First-principles data

1. (010)-oriented K<sub>2</sub>PbSeTe surface in P2<sub>1</sub>/m, monoclinic, 6.8 Å thick: PET-MAD-S 1.6 (machine-learned potential) surface energy 0.26 J/m²
2. (10-10)-oriented Mg<sub>6</sub>PtGa<sub>2</sub> surface in P-62m, hexagonal, 6.7 Å thick: BEEF-vdW (remark: doubtful: it includes the strain energy of another functional's geometry) surface energy 0.82 J/m²
3. (001)-oriented Ta<sub>8</sub>Au surface in I4/mmm, tetragonal, 6.8 Å thick: EAM (force field) surface energy 2.14 J/m²
4. (010)-oriented Pd<sub>3</sub>Te<sub>2</sub> surface in Ibam, orthorhombic, 10.9 Å thick: HSE12 (remark: doubtful: it includes the strain energy of another functional's geometry) surface energy 0.38 J/m²
5. (100)-oriented CsRbBr<sub>2</sub>F<sub>2</sub> surface in I4mm, tetragonal, 6.2 Å thick: PBEsol surface energy 0.29 J/m²
6. W3Mo2 in R-3m, (0001) surface, 9.1 Å film: MS-PBEl (remark: doubtful: it includes the strain energy of another functional's geometry) surface energy 3.71 J/m²
7. (100)-oriented MgPt<sub>2</sub>Si<sub>2</sub> surface in C2/m, monoclinic, 9.9 Å thick: r2SCAN surface energy 1.42 J/m²
8. (001)-oriented Pb<sub>2</sub>SO<sub>4</sub>F<sub>2</sub> surface in C2/c, monoclinic, 4.1 Å thick: HSE06 surface energy 0.20 J/m²
9. (101)-oriented K<sub>2</sub>OsO<sub>2</sub>Cl<sub>4</sub> surface in I4/mmm, tetragonal, 5.4 Å thick: PBEsol surface energy 0.07 J/m²
10. SrGe2 in R-3m, (11-20) surface, 8.2 Å film: PBEsol surface energy 0.74 J/m²
11. (100)-oriented ordered Hg<sub>0.2</sub>Zn<sub>0.8</sub>Te surface in I-4m2, tetragonal, 6.5 Å thick: r2SCAN+D3(BJ)+SOC (remark: doubtful: it includes the strain energy of another functional's geometry) surface energy 0.41 J/m²
12. (0001)-oriented Mg<sub>4</sub>In<sub>3</sub> surface in P6<sub>3</sub>/m, hexagonal, 7.9 Å thick: PET-OMat-S (machine-learned potential) surface energy 0.37 J/m²
13. (11-20)-oriented La<sub>2</sub>BiTe surface in R-3m, rhombohedral, 9.2 Å thick: r2SCAN surface energy 0.86 J/m²
14. (10-10)-oriented IrNi surface in R-3m, rhombohedral, 3.8 Å thick: r2SCAN+rVV10 (remark: doubtful: it includes the strain energy of another functional's geometry) surface energy 3.00 J/m²
15. AuAsO4 in I-4, (100) surface, 15.1 Å film: LDA (remark: doubtful: it includes the strain energy of another functional's geometry) surface energy 0.42 J/m²
16. (001)-oriented Sr<sub>2</sub>SiF<sub>8</sub> surface in C2/m, monoclinic, 4.4 Å thick: r2SCAN+SOC (remark: doubtful: it includes the strain energy of another functional's geometry) surface energy 0.38 J/m²
17. (10-10)-oriented ordered Zr<sub>0.5</sub>Ti<sub>0.5</sub>N surface in P-3m1, trigonal, 9.0 Å thick: HSE06 (remark: doubtful: it includes the strain energy of another functional's geometry) surface energy 2.45 J/m²
18. W4Ni9 in R-3m, (10-11) surface, 7.9 Å film: PBEsol surface energy 2.90 J/m²
19. (101)-oriented SrRuGa surface in P4/nmm, tetragonal, 11.3 Å thick: HSEsol (remark: doubtful: it includes the strain energy of another functional's geometry) surface energy 1.17 J/m²
20. MgNi in P63/mmc, (10-10) surface, 12.9 Å film: r2SCAN surface energy 1.55 J/m²
21. (100)-oriented V<sub>4</sub>NiGa surface in Cmmm, orthorhombic, 3.9 Å thick: r2SCAN+rVV10 surface energy 2.66 J/m²
22. (100)-oriented Ag<sub>2</sub>GeSSe<sub>2</sub> surface in Cmc2<sub>1</sub>, orthorhombic, 12.1 Å thick: PET-OMat-S (machine-learned potential) surface energy 0.07 J/m²
23. (001)-oriented Ti<sub>3</sub>MoRh surface in Cmcm, orthorhombic, 4.4 Å thick: HSE06 (remark: doubtful: it includes the strain energy of another functional's geometry) surface energy 2.22 J/m²
24. SrAg2GeSi in I4mm, (100) surface, 8.7 Å film: LDA (remark: doubtful: it includes the strain energy of another functional's geometry) surface energy 1.11 J/m²